{"compound": "α-cristobalite SiO2(101) with 4.9 single silanols per nm²", "system": "band of the O-H stretch of OH bonded to Ge (one mode per cell) at the reacting site before the step Ge-O-H* + Hf(NMe2)4 → Ge-O-Hf(NMe2)3* + HNMe2 (earlier: GeCl4 binds at O-H and loses Cl as HCl, then H2O replaces the grafted group's Cl with OH, releasing HCl (three times)), 1.6 nm² cell", "method": "rev-vdW-DF2", "average length of the stretching bonds [Å]": 0.974}
{"compound": "(0001)-oriented β-Si3N4 with 6.0 NH2 and 6.0 NH surface species per nm²", "system": "band of the symmetric N-H stretch of weakly hydrogen-bonded NH2 bonded to Si (7 modes per cell) at the reacting site before the step N-H* + HfI4 → N-HfI3* + HI, lateral cell size 1.5 nm²", "method": "rev-vdW-DF2", "average length of the stretching bonds [Å]": 1.021}
{"compound": "amorphous InGaZnO4 slab bearing 6.9 OH per square nanometer of surface", "system": "band of the Ga-O stretch of OH bonded to Ga (one mode per cell) at the reacting site before the step O-H* + O-SiH2(NEt2)* → (O)2SiH2* + HNEt2 (earlier: SiH2(NEt2)2 binds at O-H and loses NEt2 as HNEt2), lateral cell size 1.2 nm²", "method": "rev-vdW-DF2", "remark": "one small patch, and a learned potential made the glass", "average length of the stretching bonds [Å]": 1.841}
{"compound": "unpassivated Si(100) reconstructed into asymmetric dimers with p(2×2) periodicity", "system": "band of the Si-N stretch of N bonded to two C, Hf and Si (one mode per cell) at the reacting site after the step HfCp(NMe2)3 → Hf(C5H5)(NMe2)2* + NMe2*, lateral cell size 1.2 nm²", "method": "rev-vdW-DF2", "remark": "the product may have lower forms", "average length of the stretching bonds [Å]": 1.888}